{"compound": "MAX-phase niobium gallium carbide", "system": "neutral Ga(Nb), 32-atom cell", "method": "PBEsol", "average DOS within approximately ±0.4 eV of the Fermi level [states/eV per atom]": 0.393}
{"compound": "monoclinic Bi2TiWO8", "space_group": "C2", "system": "neutral Vac(Bi) (site 1 of 2), 24-atom cell, from the pure elements", "method": "r2SCAN+rVV10", "remark": "doubtful: it includes the strain energy of another functional's geometry", "formation energy [eV]": 7.3}